First-principles data

At the HSE06 level, Sr2Sb2O4BrCl (space group P-1) (2 + 2 superlattice) shows an average nearest-neighbor distance around Br (CN = 3) of 3.137 Å.